Calculated properties

formula & symmetry & case & theory & remark & result \\
\hline
triclinic Bi$_4$V$_2$O$_{11}$ & P$\bar{1}$, #2 & native vanadium interstitial & r²SCAN with HSE06 band edges & further charges may be stable & unpaired electrons (charge +5) 0.00; unpaired electrons (charge +4) 1 \\
monoclinic AsP & C2/m, #12 & $\mathrm{Ge_{P}}$ & r²SCAN+rVV10 with HSE06 band edges & further charges may be stable & unpaired electrons (charge +1) 0.00; unpaired electrons (charge 0) 1 \\
monoclinic Ba$_2$Y$_2$O$_5$ & C2/m, #12 & $\mathrm{V_{Ba}}$ & r²SCAN with HSE06 band edges & further charges may be stable & unpaired electrons (charge +2) 0.00; unpaired electrons (charge 0) 0.00; unpaired electrons (charge -1) 1; unpaired electrons (charge -2) 0.00 \\
orthorhombic CsAs$_2$Se$_3$ & Pnma, #62 & $\mathrm{I_{Se}}$, site 4c at 0.09 0.25 0.59 & r²SCAN+rVV10 with HSE06 band edges & - & unpaired electrons (charge +1) 0.00; unpaired electrons (charge 0) 1; unpaired electrons (charge -1) 0.00 \\
chalcopyrite In$_{0.5}$Al$_{0.5}$As & - & $\mathrm{Sn_{In}}$ & r²SCAN+rVV10 with HSE06 band edges & further charges may be stable & unpaired electrons (charge +1) 0.00; unpaired electrons (charge 0) 1 \\
beta-V2O5 & P21/m & O vacancy, site 2e at 0.68 0.25 0.0 & r²SCAN+rVV10 with HSE06 band edges & further charges may be stable & unpaired electrons (charge +2) 0.00; unpaired electrons (charge +1) 1 \\
BiBO3 & P21/c & Si on B's site & r²SCAN with HSE06 band edges & - & unpaired electrons (charge +1) 0.00; unpaired electrons (charge 0) 1; unpaired electrons (charge -1) 0.00 \\
orthorhombic HgPbP$_{14}$ & Pnma, #62 & $\mathrm{Ge_{P}}$, site 4c at 0.09 0.25 0.39 & r²SCAN with HSE06 band edges & further charges may be stable & unpaired electrons (charge 0) 1; unpaired electrons (charge -1) 0.00 \\
tetragonal potassium uranate (K$_2$UO$_4$) & I4/mmm, #139 & $\mathrm{Co_{U}}$ & r²SCAN with HSE06 band edges & - & unpaired electrons (charge +2) 3; unpaired electrons (charge +1) 4; unpaired electrons (charge -2) 3; unpaired electrons (charge -3) 4 \\
orthorhombic BiCuPtS$_3$ & P2$_1$2$_1$2$_1$, #19 & $\mathrm{Sn_{Bi}}$ & r²SCAN with HSE06 band edges & - & unpaired electrons (charge 0) 1; unpaired electrons (charge -1) 0.00 \\
monoclinic AgNb(PO$_4$)$_2$ & C2/m, #12 & $\mathrm{F_{O}}$, site 4i at 0.24 0 0.11 & r²SCAN with HSE06 band edges & further charges may be stable & unpaired electrons (charge +1) 0.00; unpaired electrons (charge 0) 1 \\
monoclinic double perovskite Sr$_2$InNbO$_6$ & - & $\mathrm{Mg_{In}}$ & r²SCAN with HSE06 band edges & further charges may be stable & unpaired electrons (charge +2) 1; unpaired electrons (charge 0) 1; unpaired electrons (charge -1) 0.00 \\
monoclinic lanthanum disilicate (La$_2$Si$_2$O$_7$) & C2/m, #12 & $\mathrm{Mg_{La}}$ & r²SCAN with HSE06 band edges & further charges may be stable & unpaired electrons (charge 0) 1; unpaired electrons (charge -1) 0.00 \\
rhombohedral ordered Cd$_{0.8}$Zn$_{0.2}$S & R3m, #160 & $\mathrm{S_{Zn}}$ & r²SCAN with HSE06 band edges & - & unpaired electrons (charge +2) 0.00; unpaired electrons (charge +1) 1; unpaired electrons (charge 0) 0.00; unpaired electrons (charge -1) 1; unpaired electrons (charge -2) 0.00 \\
monoclinic benzenesulfonamide (C$_6$H$_7$NO$_2$S) & Pc, #7 & $\mathrm{V_{H}}$, site 2a at 0.93 0.14 0.53 & r²SCAN+rVV10 with HSE06 band edges & - & unpaired electrons (charge +1) 0.00; unpaired electrons (charge 0) 1; unpaired electrons (charge -1) 0.00 \\
rhombohedral GaAlO$_3$ & R32, #155 & $\mathrm{Al_{i}}$ & r²SCAN with HSE06 band edges & - & unpaired electrons (charge +3) 0.00; unpaired electrons (charge +2) 1; unpaired electrons (charge +1) 0.00 \\
monoclinic Mg$_2$Ge$_3$O$_8$ & C2/m, #12 & $\mathrm{Li_{Mg}}$ & r²SCAN with HSE06 band edges & further charges may be stable & unpaired electrons (charge 0) 1; unpaired electrons (charge -1) 0.00 \\
C15H12Br2N2O3 & Cc & Br vacancy, site 4a at 0.09 0.27 0.56 & r²SCAN+rVV10 with HSE06 band edges & - & unpaired electrons (charge 0) 1; unpaired electrons (charge -1) 0.00 \\
Ag2Ga2TeSe3 & C2 & Fe on Ga's site & r²SCAN+rVV10 with HSE06 band edges & - & unpaired electrons (charge 0) 5; unpaired electrons (charge -1) 4 \\
Rb2Pt3S4 & Fmmm & interstitial H & r²SCAN+rVV10 with HSE06 band edges & - & unpaired electrons (charge +1) 0.00; unpaired electrons (charge 0) 1; unpaired electrons (charge -1) 0.00 \\
tetragonal magnesium germanium nitride (MgGeN$_2$) & I$\bar{4}$2d, #122 & $\mathrm{V_{Mg}}$ & r²SCAN with HSE06 band edges & further charges may be stable & unpaired electrons (charge +4) 0.00; unpaired electrons (charge +3) 1; unpaired electrons (charge +2) 0.00; unpaired electrons (charge 0) 2; unpaired electrons (charge -1) 1; unpaired electrons (charge -2) 0.00 \\
tetragonal Cd$_4$BeS$_5$ & I$\bar{4}$, #82 & $\mathrm{Cd_{i}}$ & r²SCAN with HSE06 band edges & - & unpaired electrons (charge +2) 0.00; unpaired electrons (charge +1) 1; unpaired electrons (charge 0) 0.00 \\
tetragonal BaAgSeF & P4/nmm, #129 & $\mathrm{Se_{F}}$ & r²SCAN with HSE06 band edges & further charges may be stable & unpaired electrons (charge 0) 1; unpaired electrons (charge -1) 0.00 \\
cubic ordered Ga$_{0.75}$Al$_{0.25}$N & P$\bar{4}$3m, #215 & $\mathrm{N_{i}}$ & r²SCAN with HSE06 band edges & - & unpaired electrons (charge +2) 1; unpaired electrons (charge +1) 2; unpaired electrons (charge 0) 1; unpaired electrons (charge -1) 0.00 \\